Calculated properties

orthorhombic SrLiP (Pnma)
functional: LAK
magnetic moment: 0.00 μB per atom

KAuTe (P63/mmc)
functional: r²SCAN
formation energy: -0.77 eV per atom

tetragonal RuCoMnAs (P4/nmm)
functional: r²SCAN
density: 9.48 g/cm³
cohesive energy: 4.48 eV/atom
states at Fermi level: 0.323 per eV per atom

celestine (SrSO4)
functional: G0W0 from r2SCAN
least direct gap by G0W0 from r2SCAN: 9.72 eV
excess of the least direct gap over the band gap by G0W0 from r2SCAN: 0.08 eV